| Compound | Symmetry | System | Theory | Remark | Result |
|---|---|---|---|---|---|
| Y3CoAl3Sn2 | P-62m | (10-10) slab, 6.2 Å film | DFT (r2SCAN) | - | average nearest-neighbour interatomic distance 2.741 Å; film thickness measured between the outermost atomic centers 4.676 Å; closest atom–atom distance 2.581 Å |
| NiBi3 | Pnma | (010) slab, 6.1 Å film | DFT (PBEsol) | - | WF 3.98 eV |
| Ta3MoAs4P4 | Cm | - | v2-sregTM | - | near-Fermi-level density of states (DOS, window half-width ≈ 0.4 eV) 0.298 states/eV per atom |
| MgCdZn2Se4 | I-42m | Ag substituting for Mg, 1 in 5 | SCAN+rVV10 | doubtful: it includes the strain energy of another functional's geometry | substitution energy 3.52 eV |
| Rh2Ni3 | R-3m | (10-11) slab, 8.9 Å film | DFT (r2SCAN) | - | near-Fermi-level density of states (DOS, window half-width ≈ 0.2 eV) 1.097 states/eV per atom; spin polarisation in the vicinity of the Fermi level -47.43 %; highest spin moment of any atom 1.054 Bohr magnetons |
| Mn2Rh3Sb | P-3m1 | (10-10) slab, 11.3 Å film | hybrid DFT (HSE06) | - | magnetization M 1.59 μB/atom |
| VMn2Ga | Fm-3m | (110) slab, 8.1 Å film | DFT (r2SCAN) | doubtful | surface energy γ 1.70 J/m² |
| V2Fe | P-3m1 | (10-10) slab, 14.0 Å film | HISS | - | calculated band-gap energy 0.00 eV |
| LaAg2Zn | R-3m | neutral Zn vacancy, 32-atom cell | r²SCAN+D3(BJ) | - | near-Fermi-level density of states (DOS, window half-width ≈ 0.4 eV) 0.626 states/eV per atom |
| BaSeS | Cmcm | freestanding sheet, 3 layers | HSEsol | - | electron affinity (EA) 3.24 eV |
| MAX-phase Mo2GaC | - | substitutional In impurity at the Mo site, 1 in 16 | hybrid DFT (HSE06) | doubtful: it includes the strain energy of another functional's geometry | substitution energy 2.62 eV |
| ordered Mg0.125Cd0.875Se0.75Te0.25 | C2 | substitutional Cl impurity at the Se site (site 2 of 3), 1 in 18 | DFT (r2SCAN) | - | length of lattice vector a 13.96 Å; unit cell dimension b 6.235 Å; unit-cell parameter c 12.44 Å; ⟨d_NN⟩ (dopant site, 4-fold coordination) 2.824 Å; relative change in volume per atom 0.945 % |